Calculated properties

Q: What does DFT-r2SCAN give for H in an interstitial position (H<sub>i</sub>) in hexagonal CoCN<sub>2</sub> (cobalt carbodiimide) (space group No. 194)?
A: The E<sub>bind</sub> (single H interstitial) is -1.19 eV, the effective volume of one added hydrogen atom is 2.9 Å³ and the M<sub>tot</sub>(host cell + one H atom) − M<sub>tot</sub>(host cell) is 1 μ_B.

Task: estimate the DFT-r2SCAN result for Ba3Ru2O9 (space group R-3c).
Answer: K<sub>0</sub> 79 GPa